Simulation summary

PBE run on ordered InP0.25As0.75 (I-42m) finished: lowest optical-branch frequency at the BZ center (negative for an imaginary mode) = 53.05 cm⁻¹
PBE run on NiPd (Pm-3m), at 1.5 GPa finished: average v_F = 2.997 10⁵ m/s, DOS spin polarization near E_F = -62.25 %, largest local magnetic moment (spin contribution) = 0.807 μB
RPBE run on ordered K0.5Na0.5TaS3 (P4/mmm) (remark: doubtful) finished: DOS within ~0.2 eV of E_F = 0.320 states/eV per atom
PBE run on RhPd (P4/mmm), -3.6% strain applied along the [110] axis finished: DOS within ~0.2 eV of E_F = 1.965 states/eV per atom, average v_F = 3.257 10⁵ m/s, E_strain = 11.06 meV/atom, σ_uniaxial (tensile > 0) = -6.044 GPa